DFT results

[r2SCAN+D3(BJ)] S5 Se5 Sn3 Ti2 (Cm), (001) biaxial strain, ε = +3%: theoretical band gap = 0.3 eV
[HSE06+D3(BJ)] C6H4Br2O2Se (Pc), P = 2 GPa: theoretical band gap = 3.9 eV
[DFT (r2SCAN)] Pd1 Rh4 Si2 (R-3m): theoretical band gap = 0.0 eV
[DFT-PBEsol] Bi2 Ni1 O6 (P42/mnm), non-spin-polarized: theoretical band gap = 0.0 eV